Task: estimate the r²SCAN result for the (112) surface of TaBeB (space group I41md).
Answer: E_surf 3.5 J/m2

Task: estimate the r²SCAN result for the (100) surface of YAg2Zn2V3O12 (space group I41/acd) (remark: may be polar).
Answer: E_surf 0.8 J/m2

Q: What does r²SCAN give for the (102) surface of HfCu (space group P4/nmm)?
A: The E_surf is 2.0 J/m2.

Q: What does r²SCAN give for the (112̄1) face of SiC (space group #156) (remark: may be polar)?
A: The E_surf is 3.2 J/m2.
As measured, SiC (hexagonal, P63mc) has a mean surface energy of 3 J/m².

Q: What does r²SCAN+rVV10 give for the (001) face of HfSnGeS₄ (space group #62)?
A: The E_surf is 0.3 J/m2.

Q: What does r²SCAN give for the (231) face of Cs₈O (space group #87)?
A: The E_surf is 0.0 J/m2.

Task: estimate the r²SCAN+rVV10 result for the (110) face of ordered ZnTe₀.₂₅Se₀.₇₅ (space group #215).
Answer: E_surf 0.5 J/m2

Q: What does r²SCAN+rVV10 give for the (022̄1) face of SrI₂·6H₂O (space group #150) (remark: perhaps lowered by a distortion)?
A: The E_surf is 0.2 J/m2.

Task: estimate the r²SCAN+rVV10 result for the (111) face of Te₈S (space group #5).
Answer: E_surf 0.3 J/m2

Q: What does GGA-PBEsol give for the (10-11) surface of LiAl3 (space group R-3m)?
A: The E_surf is 0.9 J/m2.

Task: estimate the GGA-PBEsol result for the (010) face of CoNi₂Si₆ (space group #15) (NSP calculation).
Answer: E_surf 1.7 J/m2

Q: What does r²SCAN+rVV10 give for the (112) face of TlBi₃Te₂I₆ (space group #5)?
A: The E_surf is 0.2 J/m2.

Task: estimate the r²SCAN+rVV10 result for the (112̄0) face of 3R-MoSe₂.
Answer: E_surf 1.9 J/m2

Task: estimate the r²SCAN+rVV10 result for the (001) face of ordered FeSe₁.₅S₀.₅ (space group #7) (NSP calculation) (remark: may be polar).
Answer: E_surf 1.4 J/m2

Task: estimate the r²SCAN result for the (21̄1̄2) face of LiGaSi₅As₆ (space group #157).
Answer: E_surf 0.6 J/m2

Task: estimate the r²SCAN result for the (111) surface of Mg4Ni6Ge2O12(AsO4) (space group Cm).
Answer: E_surf 1.1 J/m2

Task: estimate the r²SCAN result for the (100) surface of Mg2HgCdS4 (space group Pmm2).
Answer: E_surf 0.5 J/m2

Task: estimate the r²SCAN result for the (001) face of CaTiAu₂Sn₂ (space group #122).
Answer: E_surf 1.2 J/m2

Q: What does r²SCAN give for the (10-15) surface of Ti4SiC3 (space group P63/mmc)?
A: The E_surf is 2.9 J/m2.

Task: estimate the r²SCAN+rVV10 result for the (010) face of ordered CsBr₀.₅Cl₂.₅ (space group #11).
Answer: E_surf 0.2 J/m2

Task: estimate the r²SCAN+rVV10 result for the (101̄2) face of Sc₂ZrSe₃ (space group #164).
Answer: E_surf 0.4 J/m2

Q: What does r²SCAN give for the (311) face of Sc₆Al₂N (space group #225)?
A: The E_surf is 1.6 J/m2.

Task: estimate the r²SCAN result for the (103) face of MgInAlSnSb₄ (space group #82).
Answer: E_surf 0.6 J/m2

Task: estimate the r²SCAN result for the (001) face of SrTi₂O₅ (space group #63).
Answer: E_surf 0.7 J/m2